Computed values

DFT (PBEsol) gives Ba2Cu4Zn5 in C2/m a D(E) averaged from about 0.4 eV below to about 0.4 eV above E_F of 0.455 states/eV per atom.
DFT (PBEsol) predicts that PdNi4In in F-43m has a D(E) averaged from about 0.4 eV below to about 0.4 eV above E_F of 1.184 states/eV per atom, a G_Hill of 69.28 GPa, a VRH Young's modulus of 185.6 GPa, a C11 of 270.9 GPa, a C12 of 153.4 GPa and a C44 of 77.32 GPa.
HSE12s predicts that an O substitutional on F (2-fold site) in AgBF5 in P4/n (doped with 5% oxygen) has a D(E) averaged from about 0.4 eV below to about 0.4 eV above E_F of 0.263 states/eV per atom.
r2SCAN+rVV10 predicts that YPdGe2 in C2/m has a D(E) averaged from about 0.4 eV below to about 0.4 eV above E_F of 0.322 states/eV per atom.
DFT (PBEsol) predicts that a N substitutional on C in YScCS in P63mc (1 out of 8) has a D(E) averaged from about 0.4 eV below to about 0.4 eV above E_F of 0.145 states/eV per atom.
HSE12 predicts that TaWMo2C4 in P3m1 has a D(E) averaged from about 0.4 eV below to about 0.4 eV above E_F of 0.241 states/eV per atom.
HSE12 predicts that a neutral C interstitial in ordered ScTe0.5Se0.5 in P-6m2 (calculated in a cell of 48 atoms) has a D(E) averaged from about 0.4 eV below to about 0.4 eV above E_F of 0.393 states/eV per atom.
hybrid DFT (HSE06) gives SrAgO2 in P4/mmm a D(E) averaged from about 0.4 eV below to about 0.4 eV above E_F of 0.120 states/eV per atom.
SOGGA predicts that an Y substitutional on Ca (8-fold site) in Ca2Ir2GaSi in P4mm (1 out of 8) has a D(E) averaged from about 0.4 eV below to about 0.4 eV above E_F of 0.448 states/eV per atom.
DFT (PBEsol) predicts that Pd7AuIn4 in Cm (far pair) has a D(E) averaged from about 0.4 eV below to about 0.4 eV above E_F of 0.347 states/eV per atom.
DFT (PBEsol) gives HfZr3V3N7 in R3m a D(E) averaged from about 0.4 eV below to about 0.4 eV above E_F of 0.590 states/eV per atom, a G_Hill of 136.2 GPa, a VRH Young's modulus of 350.6 GPa, a C11 of 407.7 GPa, a C12 of 163.6 GPa and a C13 of 224.2 GPa.
DFT (PBEsol) gives Hf substituting for Zr in Zr6GaBi in Pm-3 (1 in 24) a D(E) averaged from about 0.4 eV below to about 0.4 eV above E_F of 1.206 states/eV per atom.